Cd4Te3S (Pmm2), (100) surface, ending in Cd2TeS over Cd2Te2 and, on the other side, ending in Cd2Te2 over Cd2TeS by r2SCAN+rVV10 => average surface energy 0.38 J/m^2, directionally averaged mean tensile surface stress f 0.3 N/m
rhombohedral gold chromium sulfide (AuCrS2) (#166), (10-11)-oriented surface, outermost layer half a layer of Cr, subsurface S, from the bulk band edges by r²SCAN => valence band maximum below the vacuum level 4.57 eV
orthorhombic BiCd2O2(AsO4) (#36), (130)-oriented surface, outermost layer CdO, subsurface O, from the bulk band edges by HSE06 => CBM depth below vacuum 3.13 eV
orthorhombic thallium tantalum sulfide (TlTaS3) (#62), (001)-oriented surface, outermost layer S, subsurface Tl by r²SCAN => mean in-plane tensile surface stress 0.1 N/m
zinc-blende MgSe, oxygen on the selenium site by r2SCAN+rVV10 with HSE06 band edges => zero-phonon line energy E_ZPL for capture of an electron by the defect with charge +1 3.34 eV, reorganization energy for electron capture by the q = +1 defect 0.49 eV, average phonon energy for electron capture in charge state +1 31 meV, lower bound on the Huang–Rhys factor S for electron capture in charge state +1 15.7, configuration-coordinate crossing-point barrier for electron capture by the +1 charge state 4.15 eV, photoluminescence peak energy for radiative recombination of a conduction-band electron with the defect in charge state +1 2.85 eV
orthorhombic magnesium aluminum silicide (MgAlSi) (#62), (001)-oriented surface, outermost layer Mg, subsurface Si by r²SCAN => workfunction 3.77 eV
Ca2LuRuO6 (P21/c), (010) surface, ending in O over O and Ca, from the bulk band edges by HSE06 => valence band maximum below the vacuum level 6.76 eV
rhombohedral AgSn2TeS3 (#166), (0001)-oriented surface, outermost layer half a layer of Sn, subsurface Te by r2SCAN+rVV10 => shift of the outer Sn atoms toward the vacuum, relative to the slab midplane -0.43 Å